Calculated properties

a regular Si atom (as a self-trapping site) near the interface of amorphous SiO2 on amorphous InGaZnO4 (model 2), 5.5 Å into the amorphous SiO2 from interface 1, at a site bonded to 4 O, Fermi level at the VBM of amorphous InGaZnO4 by HISS (remark: one site in one model; not checked against measurements) → formation energy for charge 0 with the neutral as-built site as zero 0.00 eV